Computed values

Cu2NaKO4 (space group No. 59) was studied in Slack's formula on r2SCAN+rVV10's elastic constants, where its Slack-model lattice thermal conductivity κ_L at 300 K equals 0.7 W/(m K).

Within Slack's formula on r2SCAN+U's elastic constants, MnO5Se (space group No. 15) is found to have a Slack-model lattice thermal conductivity κ_L at 300 K of 6.1 W/(m K).

WAlYO6 (space group No. 149) was studied in Slack's formula on r2SCAN's elastic constants, where its Slack-model lattice thermal conductivity κ_L at 300 K equals 10.8 W/(m K).

Within Slack's formula on r2SCAN's elastic constants, monoclinic Y2O3 (space group C2/m) is found to have a Slack-model lattice thermal conductivity κ_L at 300 K of 6.7 W/(m K). In experiments on Y2O3 (cubic, Ia-3), the thermal conductivity is 13.4 W/(m K) (single crystal).